Computed values

the gas-phase reaction OsO4 → OsO3 + O was studied in ωB97M-V//PBE0-D3(BJ) (remark: not checked against measurements; unsure, as CCSD(T) disagrees), where its enthalpy of bond dissociation at 298 K equals 390.2 kJ/mol, its ΔG (298 K, 1 bar) equals 343 kJ/mol, its ΔG (500 K, 1 bar) equals 311 kJ/mol and its ΔG (700 K, 1 bar) equals 278 kJ/mol.

Within HSE06 on r2SCAN+rVV10 geometries, Hf$_{0.5}$Zr$_{0.5}$O$_{2}$:La (Pca2₁, 6.25% cation-site substitution, 1.56% of O sites vacant for charge balance) ((001) thin film, in-plane biaxial strain 0%, one Hf$_{15}$Zr$_{15}$La$_{2}$O$_{63}$ quasirandom supercell, homogeneous ferroelectric switching along the Pbcm path in which O²⁻ penetrates the cation planes) is found to have a calculated band gap (at the transition state) of 5.0 eV.